Calculated properties

formula, case, theory, remark, ⁹³Nb quadrupolar coupling constant (CQ) [MHz]
monoclinic ZrO2, "V_O-Nb_Zr complex, charge -2, spin 1/2, on the O site with 4 Zr at a mean 2.21 Å, about C1 symmetry, nucleus: Nb with 6 O at 2.07 to 2.36 Å, part of the defect and with the most spin", PBEsol on HSE06 geometries, not checked against measurements, -18.9
m-HfO2, "Nb_Hf-C_O complex, charge -2, spin 1/2, on the O site with 4 Hf at a mean 2.20 Å, about C1 symmetry, nucleus: Nb with 1 C at 1.99 Å and 6 O at 2.10 to 2.36 Å, part of the defect and with the most spin", DD-PBE0 on HSE06 geometries, not checked against measurements, 99.2
zincblende Si0.5Ge0.5, "Nb_Si, an ordered alloy, charge -1, spin 1, about Td symmetry, nucleus: Nb with 4 Ge at 2.53 Å, part of the defect and with the most spin", HSE06 hybrid DFT, not checked against measurements, 0.00